Computed values

A neutral N interstitial in In2GaAl3N6 in Pm (24-atom cell) was studied in BEEF-vdW, where its net spin magnetic moment per cell equals 1 μB and its maximum local spin moment equals 0.463 μB.
A neutral P monovacancy in LiCdPSe4 in I-4 (35-atom cell) was studied in r2SCAN+rVV10, where its net spin magnetic moment per cell equals 1 μB and its maximum local spin moment equals 0.236 μB.
Within DFT-PBEsol, neutral Ag on the Ca site in Ca2LaAgF8 in I4/mmm (24-atom cell) is found to have a net spin magnetic moment per cell of 1 μB and a maximum local spin moment of 0.248 μB.
A N dopant on an O site (3-fold site) in La2PbSnO6 in R3 (1 in 24) was studied in vdW-DF-C09, where its net spin magnetic moment per cell equals 1 μB and its maximum local spin moment equals 0.329 μB.
H substituting for O (3-fold site) in BaSi4O9 in P-6c2 (1 in 18) was studied in DFT-PBEsol (remark: doubtful: the moment doesn't fit the electron count, so bands are partly filled on this k-mesh), where its net spin magnetic moment per cell equals 0.569 μB and its maximum local spin moment equals 0.035 μB.
A Bi dopant on a Cd site (site 5 of 6) in MgCd6Se3Te4 in R3m (1 in 18) was studied in DFT (r2SCAN), where its net spin magnetic moment per cell equals 0.964 μB and its maximum local spin moment equals 0.365 μB.
Within DFT (r2SCAN), a Ca dopant on a Ti site in titanium dioxide-II (1 in 8) is found to have a net spin magnetic moment per cell of 2 μB and a maximum local spin moment of 0.376 μB.
Within DFT-PBEsol, a Sb dopant on a Te site (site 4 of 5) in Pb5Cd2Se2Te5 in Cm (1 in 15) (remark: doubtful) is found to have a net spin magnetic moment per cell of 0.246 μB and a maximum local spin moment of 0.038 μB.
Within DFT (r2SCAN), a Cd dopant on a Sc site in YSc2Al3N6 in P-3m1 (1 in 8) is found to have a net spin magnetic moment per cell of 0.922 μB and a maximum local spin moment of 0.115 μB.
A Sc dopant on a Ca site in Na3Ca3AlSb4 in P63mc (1 in 12) was studied in DFT-PBEsol (remark: doubtful), where its net spin magnetic moment per cell equals 0.500 μB and its maximum local spin moment equals 0.197 μB.
A Fe dopant on a Zn site in hexagonal zinc selenide (12.5% Fe) was studied in DFT (r2SCAN), where its net spin magnetic moment per cell equals 4 μB and its maximum local spin moment equals 3.450 μB.
Within r2SCAN+rVV10, a Ga dopant on an Ir site in Ca4IrO6 in R-3c (1 in 4) is found to have a net spin magnetic moment per cell of 4 μB and a maximum local spin moment of 0.709 μB.